Computed values

Calculations on the (0001) surface of V₂Mn (No. 164) (10.4 Å thin film) with GGA-PBE (remark: doubtful) yield a surface energy of 2.80 J/m2.

Calculations on the (0001) surface of InCu₃O₂ (No. 166) (6.5 Å thin film) with PBE+D3(BJ) (remark: doubtful: it includes the strain energy of another functional's geometry) yield a surface energy of 0.27 J/m2.

With GGA-PBE, we obtain for the (001) surface of BaNi2As2 (C2/m) (11.7 Å film) (remark: doubtful: it includes the strain energy of another functional's geometry) a surface energy of 0.56 J/m2.

With GGA-PBEsol, we obtain for the (110) surface of CsCl-type LiHg (9.2 Å thin film) a surface energy of 0.63 J/m2.